First-principles data

Formula & Case & Theory & Remark & Binding energy (positive if bound) w.r.t. free H and F atoms, total charge 0 before and after [eV] \\
\hline
O vacancy with added H and F near the interface of orthorhombic Hf0.5Zr0.5O2(100) on amorphous SiO2 & 0.7 Å from interface 1, on the orthorhombic Hf$_{0.5}$Zr$_{0.5}$O$_2$ side & HISS & one site in one model; its depth differs with its charge; not checked against measurements & 9.10 \\